Benchmark for Th2C3 (I-43d)

Band gap: calculated: r2SCAN 0.00 eV; PBEsol 0.00 eV | lab: 0 eV (a metal, no gap)